Simulation summary

According to Boltzmann equation in r²SCAN+U, with La's mass set to 45, huntite-type lanthanum iron borate (temperature: 600, mass of: La, mass: 45.0) (remark: without scattering by spins) has a lattice thermal conductivity along b at 600 K by the Boltzmann equation in r2SCAN+U, with one element's mass changed of 2.70 W/(m K) and a lattice thermal conductivity along c at 600 K by the Boltzmann equation in r2SCAN+U, with one element's mass changed of 2.54 W/(m K).
According to Boltzmann equation in r²SCAN+U, with Ge's mass set to 180.9, spinel nickel germanate (temperature: 600, mass of: Ge, mass: 180.9) (remark: without scattering by spins) has a lattice thermal conductivity along b at 600 K by the Boltzmann equation in r2SCAN+U, with one element's mass changed of 14.54 W/(m K) and a lattice thermal conductivity along c at 600 K by the Boltzmann equation in r2SCAN+U, with one element's mass changed of 14.54 W/(m K).